First-principles data

At the rev-vdW-DF2 level, substitutional Zn at the Co site 3.0 Å below the Co/Si-terminated CoSi(100) surface (remark: this method missed its lab check on pure metals) shows a segregation energy (from the like site 4.3 Å deep, negative if this site is favored) of -0.32 eV.
According to r²SCAN, Se on Al's site at the top of the slip by 1/6[11-2] on (111) in Al (space group Fm-3m) (remark: not checked against measurements) has a segregation energy (on the site nearest the fault plane, negative if bound) of -0.228 eV and a change in the fault energy per 1% of sites (estimated for a dilute random solution) of -13.6 mJ/m².
At the HSE06 on r²SCAN geometries (VASP) level, phosphorus replacing arsenic at the intrinsic stacking fault on the (111) plane in cubic GaAs (space group F-43m, cubic) (charge 0) (remark: not checked against measurements) shows a segregation energy (on the site nearest the fault plane, negative if bound) of 0.006 eV and a segregation energy (on the lowest site near the fault, negative if bound) of 0.000 eV.
According to RPBE on r²SCAN geometries, iridium replacing copper at the intrinsic stacking fault on the (111) plane in cubic Cu (space group Fm-3m, cubic) (remark: not checked against measurements) has a segregation energy (on the site nearest the fault plane, negative if bound) of 0.023 eV and a segregation energy (on the lowest site near the fault, negative if bound) of -0.010 eV.
According to PBEsol on r²SCAN geometries, cobalt replacing ruthenium at the intrinsic stacking fault on the (111) plane in cubic Ru (space group Fm-3m, cubic) (remark: not checked against measurements; this method finds another magnetic state) has a segregation energy (on the site nearest the fault plane, negative if bound) of 0.063 eV and a segregation energy (on the lowest site near the fault, negative if bound) of -0.011 eV.
At the HSE06 on r²SCAN geometries (VASP) level, Zr on Si's site at the quadruple Shockley stacking fault (4,4) on (0001) in SiC (space group P63mc) (4H polytype, Zhdanov numbers counted towards the Si face, charge 0) (remark: not checked against measurements) shows a segregation energy (on the site nearest the fault plane, negative if bound, from the bulk's cubic site) of 0.241 eV and a segregation energy (on the lowest site near the fault, negative if bound, from the bulk's cubic site) of 0.012 eV.
At the PBEsol on r²SCAN geometries level, As substituting for O at an IDB*-type inversion domain boundary on (10-10) in hexagonal ZnO (space group P63mc, hexagonal) (charge -1) (remark: not checked against measurements) shows a segregation energy (on the site nearest the fault plane, negative if bound) of 0.065 eV and a segregation energy (on the lowest site near the fault, negative if bound) of -0.015 eV.
At the RPBE on r²SCAN geometries level, W on Ru's site at the antiphase boundary on (112) in RuAl (space group Pm-3m) (with a shift of 1/2[11-1], after sliding sideways from the ideal structure) (remark: not checked against measurements) shows a segregation energy (on the site nearest the fault plane, negative if bound) of -1.013 eV.